Calculated properties

## monoclinic hafnium dioxide, Ni interstitial, total magnetization (μB): 0 for q = +2, 1 for q = +1
r2SCAN meta-GGA results
remark: such barriers missed their lab check, and real ones can be far lower
Marcus barrier for electron capture in charge state +2: 0.37 eV

## TaI5 + SiH(CH3)3 → TaHI4 + SiI(CH3)3 TS (ligand exchange, gas phase), via the spin-singlet route
ωB97X-D3(BJ) results
length of the developing silicon–iodine bond: 2.71 angstrom
Mayer's bond order for the nascent silicon-iodine bond: 0.64